Calculated properties

DFT (PBE) run on monoclinic AuInSn(110) slab (C2/m), 10.7 Å thick layer finished: surface energy = 0.51 J/m²
DFT (PBEsol) run on trigonal MgCdZn2S4(11-20) slab (P3m1), 7.8 Å thick layer finished: surface energy = 0.45 J/m²
MACE-MPA-0 (machine-learned potential) run on monoclinic PtNi6(100) slab (C2/m), 5.0 Å thick layer finished: surface energy = 2.48 J/m²
DFT (PBEsol) run on trigonal Te(0001) slab, 4.0 Å thick layer finished: surface energy = 0.62 J/m²